Calculated properties

The reaction [C2H3O2]* + HfCl4 → Cl* + [C2H3O2]HfCl3 at a full inhibitor layer of acetic acid (bound by AcOH + OH* → C2H3O2* + H2O; 3.4 per nm²), less one molecule per cell, on amorphous SiO2 with 4.1 OH per nm² (1.45 nm² cell, gas at 10 Pa) was studied in transition-state theory on ωB97M-V//r2SCAN+rVV10 (remark: not checked against measurements; one patch of a glass that a learned potential made; the slab has a lower form; with estimated vibrations), where its log10(r_net / s⁻¹) per site at 150 °C, competing reactions neglected equals -4.1, its log10(r_net / s⁻¹) per site at 250 °C, competing reactions neglected equals -1.6 and its log10(r_net / s⁻¹) per site at 350 °C, competing reactions neglected equals -1.3.